Simulation summary

CaAs2O6 (space group P-31m)
functional: an optimally tuned hybrid (PBE-based, with a spin-orbit correction)
calculated band gap indirectness (E_dir − Eg) from the optimally tuned hybrid: 0.30 eV

Ca2Al3Si(0001) slab (space group R-3m)
functional: r2SCAN
remark: on (0001), N next to Al and Ca, H to Ca and Si
final-state energy for NH3 dissociation onto adjacent sites (r2SCAN): -0.99 eV

In7Te10 (space group R32)
functional: the study of doping limits (r²SCAN+rVV10, against HSE06's band edges)
n-type pinning energy below the CBM: 0.24 eV

Ba3TaAs3O (space group Pnma)
functional: HSE06
calculated Eg (direct): 1.68 eV

ScMg5 (space group Cmmm)
functional: r2SCAN
average energy of a set of vacancies: 1.00 eV

wurtzite MgTe
functional: HSE06
calculated Eg (direct): 3.30 eV
calculated band gap in the presence of spin-orbit coupling: 3.02 eV
density: 3.73 g cm⁻³
decomposition energy ΔEd (compound minus competing phases): -506 meV atom⁻¹
lab value: band gap = 3.49 eV (β, wurtzite, direct), density = 3.85 g/cm³ (wurtzite)

cubic BaFeO3 (space group Pm-3m)
functional: r²SCAN, with faces that a learned potential relaxed and DFT didn't
5 nm particle formation energy from slabs optimized with a machine learning potential rather than DFT: -2.121 eV atom⁻¹

monticellite (CaMgSiO4) (space group Pnma)
functional: HSE06
calculated Eg (direct): 6.53 eV

SrCu2O2 (space group I41/amd)
functional: r²SCAN+U
modulus of rigidity: 30 GPa
elastic modulus: 82 GPa

RuAl15Bi8As8 (space group C2)
functional: r²SCAN+rVV10
maximum atomic magnetic moment μ_max: 0.57 Bohr magnetons
saturation magnetization: 0.00 T
energy advantage of parallel spin alignment over the best alternative arrangement: -2 meV per magnetic atom

HoMn2Ge2 (space group I4/mmm)
functional: r2SCAN
formation energy per atom: -0.58 eV atom⁻¹

Cd2Si2AsP3 (space group P-4), neutral Cd vacancy, Cd-rich
functional: r²SCAN+rVV10
energy of formation: 2.47 eV

MnIr4 (space group I4/m)
functional: r2SCAN
density: 19.52 g cm⁻³
decomposition energy ΔEd (compound minus competing phases): 17 meV atom⁻¹
cohesive energy Ec: 6.54 eV atom⁻¹
N(EF): 0.77 per eV per atom

AgHf4N3(01-18) slab (space group R-3m)
functional: r2SCAN
WF: 3.06 eV

Zr5N6 (space group C2/m), Br interstitial
functional: r2SCAN
remark: with the framework broken
Br binding energy (one added atom): -3.67 eV

Ti5TaC3 (space group P-3m1)
functional: r2SCAN
bulk modulus B: 153 GPa

Y3Ni2In3(10-10) slab (space group P-62m), slab: large
functional: r2SCAN
O adsorption energy (r2SCAN): -2.19 eV

LaY7V8O32 (space group I-4)
functional: r²SCANh
calculated E_gap: 4.16 eV

CaMn2F6 (space group P42/mnm)
functional: r2SCAN
net magnetization: 0.00 μB per atom

Pd15P2(20-25) slab (space group R-3)
functional: r2SCAN
WF: 5.01 eV

AlSb2Te2Br4 (space group P-1)
functional: HSE06
calculated E_gap: 1.20 eV

Ti3GeC2(10-10) slab (space group P63/mmc)
functional: the study of adsorption in HSE06 (starting from r²SCAN's structures)
HSE06 adsorption energy of OH: -1.10 eV
Ead of Cl using HSE06: -1.68 eV
HSE06 adsorption energy difference E_ads(Cl) − E_ads(OH): -0.581 eV

Na2HfO3 (space group C2/m), neutral O vacancy, O-rich
functional: r2SCAN
energy of formation: 7.03 eV

VAlB (space group Cmcm), (010) surface
functional: BEEF-vdW, on RPBE's structures
H adsorption energy (BEEF-vdW): -0.41 eV
BEEF-vdW-computed energy of adsorption for OH: -1.49 eV
BEEF-vdW adsorption energy difference E_ads(H) − E_ads(OH): 1.08 eV